Simulation summary

- TiAl2, (001) film, about 12 Å thick: GGA-PBE density of electronic states g(E) within roughly 0.2 eV on either side of the Fermi level 0.471 states/eV per atom
- beta-CdH2O2, two-dimensional crystal, thickness 1 layer: HSE06@PBE E_vac − E_VBM 5.72 eV
- HfNbCN (space group #160), point defect W(Nb), site fraction 1/7: r²SCAN cell length a 3.181 angstrom, lattice constant c 15.68 angstrom, ⟨d⟩ from the doped site to its 6 NNs 2.231 angstrom, relative change in volume per atom -0.566 %
- alpha-GeSe (space group Pnma), sheet, 3 layers: rev-vdW-DF2 mean nearest-neighbour (NN) spacing 2.569 angstrom, thickness between the outermost atoms 13.67 angstrom, average interlayer distance d 5.523 angstrom